Calculated properties

An O atom (bonded to 1 In and 2 Ga; 3.16 Å from the defect) at an O vacancy (charge 0; the missing O was bonded to 1 In and 2 Ga; nearest metals In at 1.4 Å, Ga at 1.5 Å, Ga at 2.5 Å, In at 3.4 Å and Ga at 3.6 Å) in amorphous indium gallium oxide with an atomic In:Ga ratio of 1:5 was studied in HSE06 on r2SCAN geometries (remark: such values missed their lab check; a learned potential made the glass), where its oxygen-17 quadrupolar coupling C_Q equals 6.18 MHz.
Within r2SCAN with semicore states, an O atom (bonded to 1 In, 1 Ga and 1 Zn at 1.84 to 2.09 Å) in amorphous mixed oxide of indium, gallium and zinc in the atomic proportions 2:3:1 (no defects, quench #8) (remark: such values missed their lab check; a learned potential made the glass) is found to have an oxygen-17 quadrupolar coupling C_Q of 4.86 MHz.
Within r2SCAN on HSE06 geometries, Zr on Hf's site next to Zr on Hf's site in monoclinic HfO2 (space group P21/c) (charge -1, spin 1/2, about C1 symmetry, nucleus: Hf with 7 O at 2.05 to 2.24 Å, 3.43 Å from the atom with the most spin) (remark: hardly checked against measurements for such a metal; the isotropic part lacks core polarization) is found to have an A_iso(¹⁷⁷Hf) of 12.8 MHz and a dipolar ¹⁷⁷Hf hyperfine coupling constant T (A∥ = a_iso + 2T) of -0.74 MHz.
Al_i at the C-terminated core of the Lomer dislocation in SiC (space group No. 216) (Burgers vector 1/2⟨110⟩, line along ⟨110⟩, glide plane (001), core structure: 5/7 ring, one defect per 12.3 Å of line) was studied in r²SCAN (remark: this method missed its lab check in Si; the crystal between the cell's cores is strongly sheared), where its defect–dislocation binding energy at EF = EV + 0.34 eV, positive for attraction equals 2.09 eV and its defect–dislocation binding energy at EF = EV + 1.66 eV, positive for attraction equals 5.02 eV.
Zn2SnO4 (P4122) with Ga/(Ga+Zn) = 3.12% (7.7×10²⁰ cm⁻³) (neutral dopant in a periodic supercell, site coordinated by 6 O, undoped r2SCAN lattice parameters, site symmetry 2, without SOC) was studied in TASK on r2SCAN geometries (remark: the same calculation in HSE06 missed its lab check; another form is close in energy, and other methods may prefer it), where its computed electron-induced band gap change in the pristine host (jellium model, equal carrier density) equals -0.028 eV, its optical gap widening in a charged cell of the undoped host with as many extra electrons and a uniform positive background equals 0.858 eV, its optical effective mass of the undoped host with the same number of electrons added in a jellium background equals 0.414 m_e and its Drude plasma frequency of the pristine host with the same electron concentration and a uniform compensating background equals 1.60 eV.
Within r²SCAN, dissolved Rh in MoC (space group P-6m2) (rich limits set by the pure elements or spontaneous vacancies, ignoring other compounds) (remark: not checked against measurements) is found to have a Mo-rich equilibrium activation enthalpy of interstitial diffusion, with its most stable site as the zero of energy of 8.18 eV and a C-rich equilibrium activation enthalpy of interstitial diffusion, with its most stable site as the zero of energy of 8.61 eV.
The band of the Si-O stretch of OH bonded to Hf and Si (one mode per cell) at the reacting site after the step O-HfCl3* + tBuOH → O-HfCl2(OtBu)* + HCl (earlier: HfCl4 binds at O-H and loses Cl as HCl) on α-cristobalite SiO2(101) with 4.9 single silanols per nm² (1.6 nm² cell) was studied in PBEsol (remark: not checked against measurements; the product may have lower forms), where its IR intensity per cell with the field normal to the surface equals 48 km/mol.
Within r2SCAN+rVV10, the band of the Si-H stretch of SiH bonded to three Si (3 modes per cell) at the reacting site after the step BH3(g) → BH2* + H* (at two bonded surface atoms (bare Si and bare Si)) on Si(110) surface with all other sites capped by H (cell area 1.3 nm²) (remark: not checked against measurements; the product may have lower forms) is found to have an IR intensity per cell with the field normal to the surface of 19 km/mol.
Within DD-r2SCAN, a defect pair of substitutional In and substitutional Al in Ge (net spin moment: 1 μB for charge -1, 0 μB for charge -2) (remark: the pair isn't bound at some charges; such values missed their lab check) is found to have a vertical emission energy for recombination of a conduction band electron with the defect in charge state -1 of 0.14 eV, a vertical optical ionization energy, electron to the conduction band, initial charge state -2 of 0.40 eV, a vertical emission energy for recombination of a valence band hole with the defect in charge state -2 of 0.30 eV and an E_abs for hole photoemission to the valence band from q = -1 (vertical) of 0.56 eV.
A defect pair of Zn on the Al site and Ga on the Al site in α-Al2O3 (space group No. 167) (charge +1, spin 1, about C1 symmetry, nucleus: Al with 6 O at 1.83 to 1.99 Å, 1.89 Å from the atom with the most spin) was studied in PBEsol on HSE06 geometries (remark: HSE06, which gave the structure, may spread the hole too far), where its aluminum-27 nuclear quadrupole coupling eQV_zz/h equals -2.27 MHz and its spin-up minus spin-down electron count in the atom's Voronoi cell equals -0.003 electrons.
Within DD-r2SCAN, a defect pair of a N monovacancy and Al on the Ga site in GaN (net spin moment: 0 μB for charge +3, 1 μB for charge +2) (remark: one charge is never the lowest (negative U); the pair isn't bound at some charges; such values missed their lab check) is found to have a vertical emission energy for recombination of a conduction band electron with the defect in charge state +3 of 1.82 eV and an E_abs for hole photoemission to the valence band from q = +3 (vertical) of 1.87 eV.
Within HSE06, Hf on Si's site near the interface of Hf0.5Zr0.5O2/SiO2 on Si(001) (0.1 Å into the amorphous Hf0.5Zr0.5O2 from interface 2, the first interface of SiO2 with Hf0.5Zr0.5O2, at a site bonded to 4 O) (remark: one site in one model; this method missed its lab check) is found to have an isotropic Zr-91 hyperfine coupling constant of the atom with the largest spin density, charge state -1 of -27.6 MHz.
the aqueous cleavage of the Sn-O bond of Sn(CH3)(OH)2-OSn(OH)2CH3 (a cluster model of a tin-oxo resist) by acetic acid (plus 3 explicit H2O, etchant conc. 1 M, route beginning with attachment of the incoming group to the metal) was studied in B3LYP-D4/C-PCM (remark: this method missed its lab check; rough, as its top isn't a saddle; the metal has fewer neighbors than in many solids, so may react far more easily than its film; the metal may hold too few waters; ωB97M-V's barriers on metals are below measured ones; forms with a further bridge, which can be much lower, were left out), where its ΔG at 25 °C from the lower to the upper of the two points defining the ωB97M-V barrier equals 39.6 kJ/mol.
Within CCSD(T)//ωB97X-D3(BJ), the gas-phase addition MoOCl3 + BCl3 → Mo(BCl2O)Cl4 (remark: not checked against measurements; its basis overbinds saddles with such heavy atoms, so the barrier is probably too low) is found to have a transition-state enthalpy at 298 K relative to the separated reactants, doublet path, step 1 of 2 of 2.8 kJ/mol.
Interstitial O next to interstitial O in cubic Y2O3 (space group Ia-3) (charge -1, spin 1/2, about C1 symmetry, nucleus: Y with 7 O at 2.22 to 2.47 Å, 2.31 Å from the atom with the most spin) was studied in DD-PBE0 on HSE06 geometries (remark: this charge is never the stable one; the isotropic part lacks core polarization), where its isotropic HFCC of ⁸⁹Y equals -7.94 MHz and its ⁸⁹Y uniaxial hyperfine constant (A∥ − a_iso)/2 equals -2.44 MHz.
arsenic vacancy near the HfO2/GaAs(110) interface (interface 1 (HfO2 on the upper (110) face of GaAs), 3.1 Å into GaAs, bonded to 4 Ga) was studied in HSE06 (remark: one site in one model; the defect moves or rebonds away from this site; this method missed its lab check), where its isotropic Ga-69 hyperfine coupling constant of the atom with the largest spin density, charge state -2 equals 2169.0 MHz.
the ionization of [Mn(C2H7NO)(H2O)4]²⁺ in water to H⁺ and the conjugate base [Mn(C2H7NO)(OH)(H2O)3]⁺ (ligand, in any protonation state: ethanolamine) was studied in r2SCAN-D4/SMD//B3LYP-D4 with 12 explicit outer waters (remark: the same calculation in ωB97M-V/SMD missed its lab check; the method's mean absolute error on like measurements is 2.6 log units; a structure keeps a stray imaginary mode), where its −log Ka at 25 °C equals 5.3.
Within G0W0@ωB97X-D3(BJ)//ωB97X-D3(BJ), gaseous Hf(tBu)Cl3 (name: (tert-butyl)trichlorohafnium) (remark: not checked against measurements) is found to have a binding energy of occupied level 7 counted down from the HOMO, degenerate levels counted once of 13.7 eV, a binding energy of occupied level 8 counted down from the HOMO, degenerate levels counted once of 14.1 eV, a binding energy of occupied level 9 counted down from the HOMO, degenerate levels counted once of 15.4 eV, a binding energy of occupied level 10 counted down from the HOMO, degenerate levels counted once of 15.8 eV, a binding energy of occupied level 11 counted down from the HOMO, degenerate levels counted once of 18.2 eV and a binding energy of occupied level 12 counted down from the HOMO, degenerate levels counted once of 22.6 eV.
Within r²SCAN, an In atom (with a share of the trapped electrons; neighbours O at 2.13, 2.19 and 2.36 Å; nearest metal Zn at 2.66 Å; 3.1 Å from the defect) at interstitial H (charge -1; as a hydroxyl; nearest metals Zn at 2.3 Å, Zn at 2.6 Å, In at 2.7 Å, In at 2.7 Å and In at 3.0 Å) in amorphous indium zinc oxide with an atomic In:Zn ratio of 5:1 (remark: such values missed their lab check, which had only other elements; a learned potential made the glass; it may ionize in a larger cell; metals trap two of the electrons, and in HSE06 such forms are almost never as stable as charge +1; includes a lasting rearrangement of the glass) is found to have a ¹¹⁵In quadrupolar coupling constant C_Q of -353 MHz and an electric-field-gradient (EFG) asymmetry η of 0.77.
the gas-phase silylation MoH2(EtCp)2 + SiH4 → MoH2(EtCp)(SiH3) + EtCpH (EtCpH: 1-ethylcyclopentadiene) was studied in ωB97M-V//ωB97X-D3(BJ) (remark: not checked against measurements; the saddle lies below the separated products; part of the path wasn't followed, so the barrier may be higher), where its ΔH‡(298 K) relative to separated reactants on the singlet surface equals 174.0 kJ/mol.
Within harmonic transition-state theory on r2SCAN+rVV10//rev-vdW-DF2, decomposition of Ti(C6H6)2* to Ti(C6H6)* + C6H6* on C54-structured TiSi2(111) with Si termination and a precoverage of 8.8 Si/nm² (surface cell area 1.82 nm²) (remark: the same calculation in rev-vdW-DF2 missed its lab check on clean surfaces' barriers; the search may have missed a lower arrangement of the layer; DFT didn't follow the whole path; may be too fast, as any rise to the separated fragments isn't counted) is found to have a base-10 logarithm of the forward reaction rate constant in s⁻¹ at 200 °C of 6.2, a base-10 logarithm of the forward reaction rate constant in s⁻¹ at 300 °C of 7.8, a base-10 logarithm of the forward reaction rate constant in s⁻¹ at 400 °C of 8.9 and a common logarithm of the reaction probability per molecule striking the surface from the gas at 300 °C of 0.0.
Within DD-PBE0 on HSE06 geometries, Zn on Ge's site in rutile GeO2 (space group P42/mnm) (charge +1, spin 3/2, about C2h symmetry, nucleus: O with 3 Ge at 1.88 to 1.90 Å, 4.8 Å from the atom with the most spin, mean of 2 alike) is found to have a ¹⁷O isotropic hyperfine coupling constant of -0.86 MHz, a ¹⁷O anisotropic hfi parameter (A∥ − a)/2 of -1.76 MHz, a ¹⁷O quadrupole coupling constant of 8.13 MHz and a spin-up minus spin-down electron count in the atom's Voronoi cell of 0.028 electrons.
the reaction NiCl2* → NiCl* + Cl* on Ni-terminated δ-Ni2Si(100) (axes b < a < c) precovered with 3.8 N(CH3)2 per nm² (surface cell area 1.05 nm²) was studied in rev-vdW-DF2 (remark: this method puts whole depositions too far uphill; the surface itself rearranges; the layer rearranges into a higher form than its reference, and a lower one may exist), where its reaction energy with each species adsorbed separately equals -0.42 eV.
Within r²SCAN, Ar at a vacancy trap on the Pt sublattice of Al2Pt (space group No. 225) (Ar at a site neighboring 8 Al) (remark: not checked against measurements; the lowest interstitial has a host atom off its site, which may take a high barrier to reach; in the undisturbed crystal it would dissolve less, bind to vacancies much more strongly and perhaps move faster) is found to have a binding energy Eb between the vacancy and the Ar interstitial (zero-point vibrations omitted, positive if binding is favourable) of 2.14 eV and an interstitial Ar–vacancy binding energy including zero-point energy (positive = attractive) of 2.14 eV.